DFT results

1. VN (P63/mmc): DFT (r2SCAN) density of states within about 0.2 eV of the Fermi level 0.487 states/eV per atom, mean Fermi velocity 2.673 10⁵ m/s